Ba6Ge2N (P21/c) was studied in r2SCAN, where its hole mass 16° off the bc-plane normal equals 1.1 m_e, its effective hole mass parallel to b equals 2.1 m_e and its effective mass of holes at 16° to the c-axis equals 2.3 m_e.
Rb8I4Br3 (C2/m) was studied in r2SCAN+rVV10, where its effective hole mass parallel to b equals 3.2 m_e, its hole effective mass perpendicular to the ab plane equals 3.2 m_e and its a-axis hole mass mh,a equals 5.5 m_e.
Li4SnOsO6 (C2) was studied in r2SCAN, where its hole mass 9° off the bc-plane normal equals 6.8 m_e, its effective hole mass parallel to b equals 9.3 m_e and its effective mass of holes at 9° to the c-axis equals 18 m_e.
CaFeCl6 (C2/c) was studied in r2SCAN+U+rVV10, where its effective hole mass 6° away from the [101] direction equals 1.6 m_e, its effective hole mass 20° away from the [10−1] direction equals 7.5 m_e and its effective hole mass parallel to b equals 18 m_e.
KPbFeOF6 (P21/m) was studied in r2SCAN+U, where its effective hole mass 2° away from the [10−1] direction equals 1.4 m_e, its effective hole mass parallel to b equals 4.1 m_e and its effective mass of holes in the [101] direction equals 5.2 m_e.
Within r2SCAN+U, Rb2NaNiF6 (I4/mmm) is found to have a mh* (ab plane) of 13 m_e and a hole effective mass along [001] of 5.2 m_e.
Ba6Sn2P (P21/c) was studied in r2SCAN, where its hole effective mass along [001] equals 2.3 m_e, its effective hole mass parallel to b equals 2.8 m_e and its mh* normal to the bc plane equals 5.1 m_e.
Li3Co2Fe2O8 (P-1) was studied in r2SCAN+U, where its effective hole mass 21° away from the [01−1] direction equals 1.8 m_e and its effective hole mass 9° away from the [10−1] direction equals 4.0 m_e.